Calculated properties

GeBiSbTe4 [P21/m] | LDA | hole mass (harmonic mean over directions) 0.064 m_e
InAl2P2As (11-20) [P3m1], t_film = 6.0 Å | LDA | electron affinity 5.25 eV